Computed values

Compound	Space group	Case	Method	Remark	Result
cubic Cd1 Te1	F-43m, no. 216	compressive loading in the [100] direction, uniaxial stress state	DFT-PBEsol	-	compressive load per unit instantaneous area at 24% axial shortening 2.54 GPa; compressive load per unit instantaneous area at 26% axial shortening 2.64 GPa; compressive load per unit instantaneous area at 28% axial shortening 2.74 GPa
cubic As1 B1	F-43m, no. 216	compressive loading in the [110] direction, uniaxial stress state	DFT-r2SCAN	-	compressive load per unit instantaneous area at 22% axial shortening 57.6 GPa
Al3Sc	Pm-3m	L12 structure, in compression along [111], other stresses relaxed	DFT-PBEsol	-	compressive load per unit instantaneous area at 12% axial shortening 29.2 GPa
cubic Rh	Fm-3m, no. 225	compressive loading in the [110] direction, uniaxial stress state	RPBE	past the first instability in r2SCAN	compressive load per unit instantaneous area at 12% axial shortening 77.0 GPa; compressive load per unit instantaneous area at 14% axial shortening 91.7 GPa; compressive load per unit instantaneous area at 16% axial shortening 103.2 GPa; compressive load per unit instantaneous area at 17% axial shortening 112.2 GPa; compressive load per unit instantaneous area at 17.5% axial shortening 113.3 GPa; compressive load per unit instantaneous area at 18% axial shortening 112.4 GPa